r2SCAN run on Al5N2As3 [R3m] (remark: without LO-TO splitting) finished: highest zone-center phonon = 697 cm-1
MACE-MPA-0 (machine-learned potential) run on InSbO2 [R-3m] finished: volume = 16 Å³/atom
PET-MAD-S 1.6 (machine-learned potential) run on LuWN3 [P2_1/m] finished: bulk modulus = 67 GPa
r2SCAN run on TaTi3CN3 [P4mm] finished: volume = 10 Å³/atom
rigid-ion Morse (force field) run on BaSr3O4 [Pm-3m], +2% biaxial strain in the (001) plane finished: volume = 19 Å³/atom
SevenNet-0 (machine-learned potential) run on Rb2CdF2I2 [I4/mmm] finished: elastic constant C44 = 4.42 GPa, Poisson's ratio (Hill average) = 0.270, longitudinal speed of sound in a polycrystal = 2.319 km/s, transverse speed of sound in a polycrystal = 1.301 km/s, elastic Debye temperature = 137.1 K
r2SCAN run on In7AlAs8 [R3m] (remark: without LO-TO splitting) finished: highest zone-center phonon = 360 cm-1
PBEsol+DMFT run on Zr2TiSi6 [C222] finished: largest lasting moment of a d shell in the paramagnet = 0.107 μB, largest instantaneous moment of a d shell = 1.621 μB, mass enhancement of the quasiparticles = 1.041